Calculated properties

Ru2TiGa (P4/mmm)
functional: r²SCAN
volume per atom: 13.9 Å^3/atom

SrMnRhO6 (P312)
functional: r²SCAN
volume per atom: 13.1 Å^3/atom